Simulation summary

Compound & Symmetry & Functional & Result \\
\hline
RbTlTe & R3m, rhombohedral & HSE06 & calculated minimum direct band gap 2.312 eV \\
CaAg$_{2}$Ga$_{4}$ & I4/mmm, tetragonal & BEEF-vdW & mean density of states in a window of roughly ±0.2 eV centred on E$_{F}$ 0.452 states/eV per atom \\